First-principles data

Ta7W (Cmmm), +1% uniaxial strain along [100] by r²SCAN → near-Fermi-level density of states (DOS, window half-width ≈ 0.2 eV) 1.162 states/eV per atom, total energy per atom referenced to zero strain 0.919 meV/atom, applied uniaxial stress (σ > 0 for tension) 1.437 GPa
ZnAl2O4 (P-42m) by MS-PBEl → formation enthalpy -2.42 eV per atom; vs measured: ZnAl2O4 (cubic, Fd-3m): formation enthalpy = -2067 kJ/mol